Simulation summary

* ordered Cd0.4Zn0.6S (C2): HSE06 average volume per atom 22.0 Å³ per atom
* Sn3CdO4 (P2_1/m), neutral Cd-on-Sn antisite defect (site 2 of 3), supercell size: 32 atoms, reference: pure elements: LDA (remark: doubtful: it includes the strain energy of another functional's geometry) E_form 1.72 eV
* In8Co (P31m), Pb atom occupying an In lattice site (next to 9 In), sublattice concentration 1/24: vdW-DF2 (remark: doubtful: it includes the strain energy of another functional's geometry) substitutional energy -0.06 eV
* InScTe2 (R3m), Sb atom occupying a Te lattice site (site 1 of 2), sublattice concentration 1/14: PBEsol density of electronic states g(E) within roughly 0.4 eV on either side of the Fermi level 0.172 states/eV per atom